DFT results

Q: What does r2SCAN+rVV10 give for C2 N2 Te3 (No. 62)?
A: The conduction-band effective mass is 0.62 m0.